Crystal  Case  Theory  Remark  Result
substitutional Ag impurity at a lattice site 4.4 Å beneath the (111) surface of Ir  -  RPBE on rescaled rev-vdW-DF2 geometries  the same calculation in rev-vdW-DF2 missed its lab check on pure metals  substitution energy (Ag taken from solid Ag, Ir returned to solid Ir) 1.62 eV
Pt in place of one Al atom 5.5 Å below the Al-terminated γ-TiAl(110) surface  indices of the four-atom cell  BEEF-vdW on rescaled rev-vdW-DF2 geometries  the same calculation in rev-vdW-DF2 missed its lab check on pure metals  substitution energy (Pt taken from solid Pt, Al returned to solid Al) -1.04 eV